Simulation summary

r²SCAN+rVV10 gives the neutral selenium vacancy in In2GeSe [I41/amd, tetragonal] a vacancy-induced change in total magnetic moment of 0.00 μ_B. r²SCAN+rVV10 gives the neutral platinum vacancy in Pt5Gd3 [P-62m, hexagonal] a vacancy-induced change in total magnetic moment of 0.01 μ_B. r²SCAN+rVV10 gives the neutral tin vacancy in Rb2Sn2NH3 [P21/c, monoclinic] a vacancy-induced change in total magnetic moment of 0.00 μ_B. r²SCAN predicts that the neutral oxygen vacancy in cubic CaSiO3 perovskite [Pm-3m, cubic] has a vacancy-induced change in total magnetic moment of 0.00 μ_B. r²SCAN predicts that the neutral zinc vacancy in BeZn3S4 [R3m, rhombohedral] has a vacancy-induced change in total magnetic moment of 0.16 μ_B. r²SCAN predicts that the neutral gallium vacancy in defect chalcopyrite Ga2MnSe4 has a vacancy-induced change in total magnetic moment of 1 μ_B. r²SCAN predicts that a neutral Ga vacancy in Nb2GaC MAX phase [P63/mmc] has a vacancy-induced change in total magnetic moment of 0.00 μ_B. HSE06 gives the neutral selenium vacancy in CdMg2Se3 [Cc, monoclinic] a vacancy-induced change in total magnetic moment of 0.00 μ_B. r²SCAN gives the neutral nitrogen vacancy in Hf2LaN3 [P-3m1, trigonal] a vacancy-induced change in total magnetic moment of 0.00 μ_B. r²SCAN gives the neutral gallium vacancy in GaLaTe2 [P21/m, monoclinic] a vacancy-induced change in total magnetic moment of 0.00 μ_B. r²SCAN+rVV10 gives the neutral indium vacancy in Bi4In4Ba3 [Immm, orthorhombic] a vacancy-induced change in total magnetic moment of 0.00 μ_B. r²SCAN gives a neutral Cu vacancy in stannite CuZn2InS4 [I-42m] a vacancy-induced change in total magnetic moment of 0.00 μ_B. r²SCAN predicts that a neutral Ca vacancy in Ca2Pd2Al [C2/c] has a vacancy-induced change in total magnetic moment of 0.00 μ_B. r²SCAN+rVV10 predicts that a neutral Cd vacancy in Hg4CdSe5 [I-4m2] has a vacancy-induced change in total magnetic moment of 0.00 μ_B. r²SCAN predicts that the neutral zirconium vacancy in In2Ti3ZrN2 [P3m1, trigonal] has a vacancy-induced change in total magnetic moment of 0.00 μ_B. r²SCAN gives the neutral nitrogen vacancy in TaYN2 [R-3m, rhombohedral] a vacancy-induced change in total magnetic moment of 0.00 μ_B. r²SCAN gives the neutral nitrogen vacancy in InNi3N [Pm-3m, cubic] a vacancy-induced change in total magnetic moment of 0.00 μ_B. r²SCAN gives the neutral oxygen vacancy in Ag3LiO2 [Ibam, orthorhombic] a vacancy-induced change in total magnetic moment of 0.00 μ_B. r²SCAN predicts that the neutral oxygen vacancy in NbBa2O4 [I4/mmm, tetragonal] has a vacancy-induced change in total magnetic moment of 0.32 μ_B. r²SCAN+rVV10 predicts that the neutral copper vacancy in AgCu4Sc5 [P4/mmm, tetragonal] has a vacancy-induced change in total magnetic moment of 0.00 μ_B. r²SCAN+rVV10 gives the neutral selenium vacancy in InCd2AgSe2S2 [Cm, monoclinic] a vacancy-induced change in total magnetic moment of 0.00 μ_B. r²SCAN predicts that the neutral nitrogen vacancy in TaNaN2 [I-42d, tetragonal] has a vacancy-induced change in total magnetic moment of 1 μ_B. r²SCAN+U predicts that the neutral oxygen vacancy in ULi3O4 [I4/mmm, tetragonal] has a vacancy-induced change in total magnetic moment of 2 μ_B. r²SCAN gives the neutral sulfur vacancy in Zr2S3 [C2/m, monoclinic] a vacancy-induced change in total magnetic moment of 0.00 μ_B.